Calculated properties

At the r2SCAN level, a Zn atom (bonded to 3 O; to 4 O without the defect; 1.76 Å from the defect) at an O vacancy (charge +2; the missing O was bonded to 1 In and 3 Zn; nearest metals Zn at 1.8 Å, Zn at 2.7 Å, In at 3.1 Å, Zn at 3.5 Å and Ga at 3.6 Å) in In-Ga-Zn oxide (amorphous, 2:1:2 metal atomic ratio) (remark: such values missed their lab check; a learned potential made the glass; includes a lasting rearrangement of the glass) shows a ⁶⁷Zn quadrupole coupling C_Q (eQV_zz/h) of 31.8 MHz and a quadrupolar asymmetry parameter η_Q of 0.43.
At the r2SCAN-D4//ωB97X-D3(BJ) level, electron-impact cracking of SiFClBr₂ gas to SiFBr₂⁺ + Cl + 2e⁻ (remark: not checked against measurements) shows a thermodynamic threshold (T = 0 K) of 12.59 eV.